At the HSE06 on r2SCAN geometries level, a Zn atom (bonded to 4 O; to 5 O without the defect; 2.59 Å from the defect) at an O vacancy (charge 0; the missing O was bonded to 1 In, 1 Ga and 2 Zn; nearest metals In at 1.4 Å, Zn at 1.8 Å, Zn at 2.6 Å, Ga at 3.0 Å and Ga at 3.6 Å) in amorphous 3:1:2 indium-gallium-zinc oxide (remark: such values missed their lab check; a learned potential made the glass) shows a zinc-67 quadrupolar coupling C_Q of -12.7 MHz.
According to HSE06 on r2SCAN geometries, a Zn atom (bonded to 4 O at 1.93 to 2.05 Å) in amorphous 1:1:4 indium-gallium-zinc oxide (melt-quench model no. 2, without defects) (remark: such values missed their lab check; a learned potential made the glass) has a zinc-67 quadrupolar coupling C_Q of -18.0 MHz.
According to HSE06 on r2SCAN geometries, a Zn atom (bonded to 3 O and 1 H; to 4 O without the defect; 1.78 Å from the defect) at an O vacancy holding two H (charge 0; as two H on metals; the missing O was bonded to 1 In, 1 Ga and 2 Zn; nearest metals Ga at 1.8 Å, Zn at 2.0 Å, In at 2.2 Å, Zn at 2.3 Å and In at 3.6 Å) in a-InGaZnO4 obtained at a quenching rate of 270 K ps⁻¹ (remark: such values missed their lab check; a learned potential made the glass) has a zinc-67 quadrupolar coupling C_Q of 20.4 MHz.
At the r2SCAN with semicore states level, a Zn atom (bonded to 4 O at 1.91 to 2.05 Å) (the higher in coupling of 2 such) in amorphous 1:3:6 indium-gallium-zinc oxide (melt-quench model no. 4, without defects) (remark: such values missed their lab check; a learned potential made the glass) shows a zinc-67 quadrupolar coupling C_Q of 35.4 MHz.
At the HSE06 on r2SCAN geometries level, a Zn atom (bonded to 4 O at 1.88 to 2.07 Å) in amorphous 1:1:2 indium-gallium-zinc oxide (melt-quench model no. 2, without defects) (remark: such values missed their lab check; a learned potential made the glass) shows a zinc-67 quadrupolar coupling C_Q of 23.7 MHz.
At the LAK on r2SCAN geometries level, a Zn atom (bonded to 4 O at 1.91 to 2.06 Å) (the lower in coupling of 2 such) in In-Zn-O in the amorphous phase (In:Zn at. ratio 1:3) (melt-quench model no. 4, without defects) (remark: such values missed their lab check; a learned potential made the glass) shows a zinc-67 quadrupolar coupling C_Q of -16.7 MHz.
According to LAK on r2SCAN geometries, a Zn atom (bonded to 4 O; 3.40 Å from the defect) at an O vacancy (charge +2; the missing O was bonded to 1 Ga and 2 Zn; nearest metals Zn at 2.4 Å, Ga at 2.5 Å, Zn at 2.7 Å, Zn at 3.0 Å and Zn at 3.4 Å) in amorphous In-Ga-Zn oxide (In:Ga:Zn = 5:1:3) (remark: such values missed their lab check; a learned potential made the glass; includes a lasting rearrangement of the glass) has a zinc-67 quadrupolar coupling C_Q of -16.7 MHz.
According to r2SCAN with semicore states, a Zn atom (bonded to 4 O at 1.88 to 2.04 Å) in amorphous Ga-Zn oxide (Ga:Zn = 1:2) (defect-free, quenched sample 1) (remark: such values missed their lab check; a learned potential made the glass) has a zinc-67 quadrupolar coupling C_Q of -23.6 MHz.
According to HSE06 on r2SCAN geometries, a Zn atom (bonded to 4 O at 1.93 to 1.98 Å) in In-Zn-O in the amorphous phase (In:Zn at. ratio 1:1) (melt-quench model no. 4, without defects) (remark: such values missed their lab check; a learned potential made the glass) has a zinc-67 quadrupolar coupling C_Q of 18.7 MHz.
According to LAK on r2SCAN geometries, a Zn atom (bonded to 5 O; to 4 O without the defect; 3.94 Å from the defect) at interstitial H (charge -1; as a hydroxyl; nearest metals Zn at 2.4 Å, Zn at 2.5 Å, In at 2.5 Å, Zn at 2.5 Å and In at 2.9 Å) in amorphous 5:1:6 indium-gallium-zinc oxide (remark: such values missed their lab check; a learned potential made the glass; metals trap two of the electrons, and in HSE06 such forms are almost never as stable as charge +1; includes a lasting rearrangement of the glass) has a zinc-67 quadrupolar coupling C_Q of 8.9 MHz.
At the r2SCAN level, a Zn atom (with a share of the trapped electrons; neighbours O at 2.02, 2.04 and 2.11 Å; nearest metal In at 2.65 Å; 3.28 Å from the defect) at interstitial H (charge -1; as a hydroxyl; nearest metals In at 2.5 Å, Zn at 2.6 Å, In at 2.7 Å, In at 2.9 Å and In at 2.9 Å) in In-Zn-O in the amorphous phase (In:Zn at. ratio 2:1) (remark: such values missed their lab check; a learned potential made the glass; it may ionize in a larger cell; metals trap two of the electrons, and in HSE06 such forms are almost never as stable as charge +1; includes a lasting rearrangement of the glass; the sign means little, as η is near 1) shows a zinc-67 quadrupolar coupling C_Q of 13.8 MHz and a η (EFG) of 0.89.
At the HSE06 on r2SCAN geometries level, a Zn atom (bonded to 5 O; 3.54 Å from the defect) at interstitial H (charge +1; as a hydroxyl; nearest metals In at 2.6 Å, In at 2.7 Å, Zn at 2.9 Å, In at 3.2 Å and In at 3.3 Å) in amorphous In-Ga-Zn oxide (In:Ga:Zn = 4:2:3) (remark: such values missed their lab check; a learned potential made the glass) shows a zinc-67 quadrupolar coupling C_Q of 22.2 MHz.